Within CCSD(T)//ωB97X-D3(BJ), the gas-phase ion-pair formation e⁻ + NO3 → NO2⁺ + O⁻ + e⁻ (parent molecule: the neutral radical of the nitrato ligand) (remark: not checked against measurements) is found to have a thermodynamic threshold energy at 0 K of 10.11 eV.